Crystal, Space group, System, Theory, Magnetic moment [Bohr magnetons per atom]
IrCo2Ni, -, "(100) thin film, ~10 Å thick ({100} of the parent tetragonal lattice), outermost Co replaced by Al", GGA-PBE, 0.8
CoNiCu, "Imm2, #44", "(010)-oriented surface, 7.2 Å thick", GGA-PBE, 0.8